Calculated properties

compound  system  method  remark  reaction barrier with respect to the adsorbed initial state [eV]  TS energy relative to isolated reactants [eV]  reverse energy barrier from the product state before desorption [eV]
α-cristobalite SiO$_{2}$(101) with a single-silanol density of 4.9 nm⁻²  reaction Y-O-H* + InMe3 → Y-O-InMe2* + CH4 (next cycle's ligand exchange; following O-H* + YCp3 → O-Y(C5H5)2* + CpH and then O-Y(C5H5)2* + H2O → O-Y(C5H5)(OH)* + CpH and then O-Y(C5H5)(OH)* + H2O → O-Y(OH)2* + CpH; the grafted Y is bonded to three O and one OH of the surface), 1.63 nm² supercell  r²SCAN+rVV10  this method missed its lab check on barriers; a surface group had already gained or lost an atom, unlike in the equation; the reference surface relaxed to a lower form; the starting fragment isn't quite the equation's  1.22  -0.11  1.15